[ωB97X-D3(BJ)] gas-phase conversion of Ga(CH3O)2F to Ga(CH3O)3 via protonolysis by CH3OH with release of HF: length of the reacting Ga–F bond in the first reactant = 1.76 Å, MBO of the reacting Ga–F bond in reactant 1 = 0.95, Hirshfeld atomic charge on gallium in reactant 1 = 0.73 e, bond distance d(H–O) (reactant 2, reacting bond) = 0.96 Å, Mayer bond order of the reacting H-O bond in the second reactant = 0.98
[ωB97X-D3(BJ)] prereaction adduct in the vapor-phase silylation GaF3 + SiHCl3 → Ga(SiCl3)F2 + HF, S = 0: Ga-F internuclear distance for the bond broken in going from reactants to products = 1.76 Å, MBO of the Ga–F bond that breaks in the reaction = 0.92, H-Si internuclear distance for the bond broken in going from reactants to products = 1.46 Å, MBO of the H–Si bond that breaks in the reaction = 0.95, Ga–Si distance (bond formed in the reaction) = 3.46 Å, gallium-silicon bond order from Mayer analysis for the bond that the reaction forms = 0.00